DFT results

According to G0W0 with the Wannier-Mott model (from r2SCAN), Al$_2$Ge$_5$O$_{13}$ [No. 10] (remark: with the binding by the Wannier-Mott model) has a calculated E$_g$^opt (G0W0+BSE) of 4.76 eV and a G0W0-BSE energy of the first direct exciton of 4.76 eV.
At the r²SCAN level, CuTiRuO6 [Cmmm] shows a bulk modulus B$_0$ of 214 GPa.
At the r²SCAN level, the TiNbNi$_6$(021) surface [No. 25] (NM calculation) shows a surface formation energy of 2.54 J m-2.
According to r2SCAN+rVV10, K4NaInS4 [I222] has a self-trapping energy E$_{ST}$ of a hole of 0.47 eV and a depth of the in-gap state of the self-trapped hole of 1.40 eV.
At the r²SCAN level, TiV$_2$W$_4$Tl [No. 139] shows an average volume per atom of 16.6 Å3/atom.
According to r²SCAN, Hf$_2$ZrAlC$_2$ [No. 194] has an average volume per atom of 15.5 Å3/atom.
At the r²SCAN level, Ru2Ir2Cu [P-3m1] shows an average volume per atom of 13.5 Å3/atom.
At the r²SCAN level, AgCuWS4 [I222] shows an ε$_{elec}$ from r2SCAN of 5.53.